Simulation summary

Compound & Space group & System & Functional & Remark & Binding energy (positive if they attract) [eV] \\
\hline
ruthenium metal & P63/mmc, hexagonal & Cu_Ru–S_Ru defect pair, 2.36 Å pair in a 96-site cell, parent sites 2.71 Å apart, 4 host atoms common to both first shells & RPBE on rescaled r2SCAN geometries & the same calculation in r2SCAN missed its lab check on indium's pairs in Cu and Ag & 0.075 \\